At the DD-RSH-CAM level, Pd on the Na site in Na₂PdO₂ (sodium palladium oxide) (space group Immm) shows an E(+/0) - E_VBM of 1.35 eV, a donor ionization energy (+/0) of 3.50 eV, an acceptor ionization energy (0/-) of 3.39 eV and an E_CBM - E(0/-) of 1.46 eV.
At the DD-RSH-CAM level, a Li substitutional on Mg in Mg₄ZrN₄ (magnesium zirconium nitride) (space group P1̄) (2i site at (0.24, 1.0, 0.08)) (remark: further charges may be stable) shows an acceptor ionization energy (0/-) of 1.04 eV and an E_CBM - E(0/-) of 1.81 eV.
At the HSE06 hybrid DFT level, interstitial Ca in ordered Sr₀.₅Ca₀.₅F₂ (space group R3̄m) (remark: further charges may be stable) shows an E(2+/+) - E_VBM of 8.35 eV, an E_CBM - E(2+/+) of 0.69 eV, an E(+/0) - E_VBM of 8.58 eV and a donor ionization energy (+/0) of 0.46 eV.
According to HSE06 hybrid DFT, As on the Se site in monoclinic As₂Se₃ (space group P2₁/c) (Wyckoff position 4e at (0.13, 0.62, 0.6)) (remark: further charges may be stable) has an E(+/0) - E_VBM of 0.92 eV, a donor ionization energy (+/0) of 1.16 eV, an acceptor ionization energy (0/-) of 1.07 eV and an E_CBM - E(0/-) of 1.00 eV.
According to r2SCAN with HSE06 band edges, a S vacancy defect in HfS₂ (hafnium sulfide) (space group Fd3̄m) (remark: further charges may be stable) has an E(2+/+) - E_VBM of 1.42 eV, an E_CBM - E(2+/+) of 0.02 eV, an E(+/0) - E_VBM of 1.43 eV and a donor ionization energy (+/0) of 0.00 eV.
According to r2SCAN with HSE06 band edges, a Cr substitutional on Mg in trirutile Ta₂MgO₆ has an E(4+/3+) - E_VBM of 0.46 eV, an E_CBM - E(4+/3+) of 3.94 eV, an E(3+/2+) - E_VBM of 0.89 eV, an E_CBM - E(3+/2+) of 3.52 eV, an E(2+/+) - E_VBM of 1.24 eV and an E_CBM - E(2+/+) of 3.16 eV.
At the HSE06 hybrid DFT level, N on the Sn site in spinel Sn₃N₄ (site at 0.12 0.12 0.12, multiplicity 8, Wyckoff letter a) (remark: further charges may be stable) shows an E(+/0) - E_VBM of 1.64 eV and a donor ionization energy (+/0) of 0.00 eV.
At the HSE06 hybrid DFT level, interstitial Na in Na2Li(NH2)3 (space group P42/m) shows an E(+/0) - E_VBM of 3.96 eV and a donor ionization energy (+/0) of 0.03 eV.
At the DD-RSH-CAM level, interstitial H in Lu6Ge4O17 (space group P2/c) shows an E(+/-) - E_VBM of 5.22 eV and an E_CBM - E(+/-) of 1.95 eV.
According to DD-RSH-CAM, interstitial Ge in HfGeO4 (space group I41/a) has an acceptor ionization energy (0/-) of 5.18 eV, an E_CBM - E(0/-) of 2.45 eV, an E(-/2-) - E_VBM of 5.35 eV and an E_CBM - E(-/2-) of 2.28 eV.
At the HSE06 hybrid DFT level, interstitial H in monoclinic ZrO₂ (space group P2₁/c) shows an E(+/-) - E_VBM of 4.00 eV and an E_CBM - E(+/-) of 1.20 eV.
At the HSE06 hybrid DFT level, a Si substitutional on Ga in perovskite GaYO₃ (space group Pnma) shows an E(+/0) - E_VBM of 5.80 eV and a donor ionization energy (+/0) of 0.02 eV.
According to r2SCAN+rVV10 with HSE06 band edges, a Se substitutional on As in Ca₃AsCl₃ (space group Pm3̄m) has an E(+/0) - E_VBM of 2.63 eV and a donor ionization energy (+/0) of 0.10 eV.
According to HSE06 hybrid DFT, Zn on the Sn site in Zn₂SnSe₄ (zinc tin selenide) (space group I4̄) (remark: further charges may be stable) has an E(-/2-) - E_VBM of 0.75 eV and an E_CBM - E(-/2-) of 1.02 eV.
According to DD-RSH-CAM, Nd on Ca's site in CaAg2O4 (space group I41/a) (remark: further charges may be stable; 4f levels left out) has an E(+/0) - E_VBM of 2.54 eV and a donor ionization energy (+/0) of 0.43 eV.
According to HSE06 hybrid DFT, Sb on the Bi site in stibnite-type BiSbSe₃ (remark: further charges may be stable) has an E(2+/0) - E_VBM of 0.35 eV and an E_CBM - E(2+/0) of 0.99 eV.
According to r2SCAN+rVV10 with HSE06 band edges, an As substitutional on S in InSiS₃ (space group C2/m) (4i site at (0.43, 0, 0.74)) has an E(3+/+) - E_VBM of 0.12 eV, an E_CBM - E(3+/+) of 2.17 eV, an E(+/0) - E_VBM of 0.70 eV, a donor ionization energy (+/0) of 1.58 eV, an acceptor ionization energy (0/-) of 0.86 eV and an E_CBM - E(0/-) of 1.42 eV.
According to HSE06 hybrid DFT, interstitial H in Cu₂BaGeS₄ (space group P3₁21) has an E(+/-) - E_VBM of 1.12 eV and an E_CBM - E(+/-) of 1.27 eV.
At the HSE06 hybrid DFT level, interstitial Y in YCuS2 (space group Pnma) shows an E(3+/2+) - E_VBM of 1.54 eV, an E_CBM - E(3+/2+) of 1.13 eV, an E(2+/+) - E_VBM of 2.05 eV and an E_CBM - E(2+/+) of 0.62 eV.
At the r2SCAN with HSE06 band edges level, an Ag vacancy defect in InAg₂BS₄ (space group I4̄) (2c position, (x, y, z) = (0, 0.5, 0.25)) shows an acceptor ionization energy (0/-) of 0.11 eV and an E_CBM - E(0/-) of 2.04 eV.
According to r2SCAN meta-GGA, the C–C complex (C_Al–C_Al) in alpha-Al₂O₃ (remark: the host may rearrange around C_Al–C_Al(0); C_Al–C_Al(0) may not be converged) has an E(2+/0) - E_VBM of 2.02 eV and an E(0/2-) - E_VBM of 4.53 eV.
At the DD-RSH-CAM level, O on F's site in Ge3F8 (space group P21/c) (site 4e at 0.02 0.56 0.36) shows an E(+/-) - E_VBM of 3.39 eV and an E_CBM - E(+/-) of 4.57 eV.
At the HSE06 hybrid DFT level, a Se substitutional on P in BaP₃ (barium phosphide) (space group C2/m) (crystallographic position 8j, x/a = 0.08, y/b = 0.27, z/c = 0.71) (remark: further charges may be stable) shows an E(+/-) - E_VBM of 0.98 eV and an E_CBM - E(+/-) of 0.19 eV.
According to PBE0, the N–Sr complex (N_O–Sr_La) in hexagonal La₂O₃ (remark: the host may rearrange around N_O–Sr_La(+4); N_O–Sr_La(+4) may not be converged) has an E(4+/3+) - E_VBM of 1.85 eV.